First-principles data

amorphous In-Ga-Zn-O (In:Ga:Zn = 2:3:1), Ga atom (bonded to 4 O; 2.68 Å from the defect) at an O vacancy holding one H (charge +1; as H on metal; the missing O was bonded to 3 In and 1 Ga; nearest metals In at 2.3 Å, In at 2.4 Å, Ga at 2.4 Å, In at 2.5 Å and Ga at 2.8 Å); r2SCAN (remark: not checked against measurements; a learned potential made the glass; without the cell's charged background, about 0.2 eV higher per unit of positive charge; with the core hole its sign may differ); initial-state chemical shift of the Ga 1s binding energy from its mean in the defect-free film: -0.09 eV; initial-state Ga 1s core-level binding energy shift relative to the same atom in the defect-free structure: 0.16 eV
amorphous In-Ga-Zn-O (In:Ga:Zn = 1:4:1), Ga atom (bonded to 4 O; 3.53 Å from the defect) at interstitial H (charge +1; as a hydroxyl; nearest metals Ga at 2.4 Å, In at 2.7 Å, Ga at 3.0 Å, Zn at 3.1 Å and Ga at 3.4 Å); r2SCAN (remark: not checked against measurements; a learned potential made the glass; without the cell's charged background, about 0.2 eV higher per unit of positive charge; with the core hole its sign may differ); initial-state chemical shift of the Ga 1s binding energy from its mean in the defect-free film: -0.04 eV; initial-state Ga 1s core-level binding energy shift relative to the same atom in the defect-free structure: 0.07 eV
amorphous oxide of In and Ga in the atomic ratio 1:5, Ga atom (bonded to 5 O; 3.90 Å from the defect) at an O vacancy holding one H (charge -1; as H on metal; the missing O was bonded to 3 Ga; nearest metals Ga at 1.9 Å, Ga at 2.1 Å, Ga at 2.2 Å, Ga at 3.2 Å and Ga at 3.3 Å); r2SCAN (remark: not checked against measurements; a learned potential made the glass; metals trap two of the electrons, and in HSE06 such forms are almost never as stable as charge +1; without the cell's charged background, about 0.2 eV higher per unit of positive charge; with the core hole its sign may differ); initial-state chemical shift of the Ga 1s binding energy from its mean in the defect-free film: -0.26 eV; initial-state Ga 1s core-level binding energy shift relative to the same atom in the defect-free structure: 0.03 eV
amorphous In-Ga-Zn-O (In:Ga:Zn = 3:2:1), Ga atom (neighbours O at 1.91, 1.91, 1.92, 1.95 and 2.01 Å; nearest metal In at 3.08 Å), defect-free, quenched sample 5; r2SCAN (remark: not checked against measurements; a learned potential made the glass); initial-state chemical shift of the Ga 1s binding energy from its mean in the defect-free film: 0.12 eV
amorphous Ga$_{2}$O$_{3}$, Ga atom (bonded to 4 O; 3.88 Å from the defect) at an O vacancy with one H 2.1 Å away (charge -1; as H on metal; the missing O was bonded to 3 Ga; the metals nearest to the vacant site are Ga at 1.4 Å, Ga at 1.6 Å, Ga at 2.2 Å, Ga at 3.2 Å and Ga at 3.6 Å); r2SCAN (remark: not checked against measurements; a learned potential made the glass; metals trap two of the electrons; without the cell's charged background, about 0.2 eV higher per unit of positive charge; with the core hole its sign may differ); initial-state chemical shift of the Ga 1s binding energy from its mean in the defect-free film: 0.47 eV; initial-state Ga 1s core-level binding energy shift relative to the same atom in the defect-free structure: 0.36 eV
amorphous In-Ga oxide (In:Ga = 1:1), Ga atom (bonded to 4 O; 3.81 Å from the defect) at an O vacancy (charge 0; the missing O was bonded to 2 In and 1 Ga; nearest metals Ga at 1.6 Å, In at 2.0 Å, In at 2.3 Å, In at 3.6 Å and In at 3.7 Å); r2SCAN (remark: not checked against measurements; a learned potential made the glass; with the core hole its sign may differ); initial-state chemical shift of the Ga 1s binding energy from its mean in the defect-free film: 0.18 eV; initial-state Ga 1s core-level binding energy shift relative to the same atom in the defect-free structure: 0.00 eV
amorphous In-Ga-Zn-O (In:Ga:Zn = 2:1:3), Ga atom (bonded to 4 O; 3.66 Å from the defect) at an O vacancy with two H 3.6 and 3.9 Å away (charge +2; as one H on metal and a hydroxyl; the missing O was bonded to 1 In and 3 Zn; the metals nearest to the vacant site are Zn at 1.7 Å, Zn at 2.2 Å, Zn at 2.2 Å, In at 2.5 Å and Zn at 3.0 Å); r2SCAN (remark: not checked against measurements; a learned potential made the glass; without the cell's charged background, about 0.2 eV higher per unit of positive charge; with the core hole its sign may differ); initial-state chemical shift of the Ga 1s binding energy from its mean in the defect-free film: 0.24 eV; initial-state Ga 1s core-level binding energy shift relative to the same atom in the defect-free structure: 0.04 eV
amorphous In-Ga-Zn-O (In:Ga:Zn = 2:1:2), Ga atom (bonded to 5 O; 3.38 Å from the defect) at an O vacancy holding two H (charge +2; as one H on metal and a hydroxyl; the missing O was bonded to 2 In and 1 Zn; nearest metals In at 1.8 Å, Zn at 2.5 Å, Zn at 2.7 Å, In at 2.8 Å and Zn at 3.2 Å); r2SCAN (remark: not checked against measurements; a learned potential made the glass; the structure isn't a minimum in HSE06; includes a lasting rearrangement of the glass; without the cell's charged background, about 0.2 eV higher per unit of positive charge; with the core hole its sign may differ); initial-state chemical shift of the Ga 1s binding energy from its mean in the defect-free film: 0.26 eV; initial-state Ga 1s core-level binding energy shift relative to the same atom in the defect-free structure: 0.08 eV
amorphous In-Ga oxide (In:Ga = 2:1), Ga atom (bonded to 4 O; 3.39 Å from the defect) at interstitial H (charge -1; as H on metal; nearest metals In at 1.7 Å, In at 2.7 Å, In at 2.9 Å, In at 3.3 Å and In at 3.4 Å); r2SCAN (remark: not checked against measurements; a learned potential made the glass; usually not the lowest form at this charge; includes a lasting rearrangement of the glass; without the cell's charged background, about 0.2 eV higher per unit of positive charge; with the core hole its sign may differ); initial-state chemical shift of the Ga 1s binding energy from its mean in the defect-free film: 0.12 eV; initial-state Ga 1s core-level binding energy shift relative to the same atom in the defect-free structure: -0.27 eV
amorphous oxide of Ga and Zn in the atomic ratio 2:1, Ga atom (bonded to 4 O; 4.00 Å from the defect) at an O vacancy holding two H (charge 0; as two H on metals; the missing O was bonded to 2 Ga and 2 Zn; nearest metals Ga at 2.2 Å, Ga at 2.4 Å, Zn at 2.5 Å, Zn at 2.6 Å and Ga at 3.6 Å); r2SCAN (remark: not checked against measurements; a learned potential made the glass; with the core hole its sign may differ); initial-state chemical shift of the Ga 1s binding energy from its mean in the defect-free film: -0.33 eV; initial-state Ga 1s core-level binding energy shift relative to the same atom in the defect-free structure: -0.15 eV
amorphous Ga-Zn oxide (Ga:Zn = 1:1), Ga atom (bonded to 5 O; 3.26 Å from the defect) at interstitial H (charge -1; as H on metal; nearest metals Zn at 1.7 Å, Zn at 1.7 Å, Zn at 3.2 Å, Ga at 3.3 Å and Ga at 3.3 Å); r2SCAN (remark: not checked against measurements; a learned potential made the glass; usually not the lowest form at this charge; without the cell's charged background, about 0.2 eV higher per unit of positive charge; with the core hole its sign may differ); initial-state chemical shift of the Ga 1s binding energy from its mean in the defect-free film: 0.16 eV; initial-state Ga 1s core-level binding energy shift relative to the same atom in the defect-free structure: 0.15 eV
amorphous In-Ga-Zn-O (In:Ga:Zn = 3:1:1), Ga atom (neighbours O at 1.81, 1.82, 1.89 and 1.95 Å; nearest metal In at 3.00 Å), defect-free, quenched sample 6; r2SCAN (remark: not checked against measurements; a learned potential made the glass); initial-state chemical shift of the Ga 1s binding energy from its mean in the defect-free film: 0.36 eV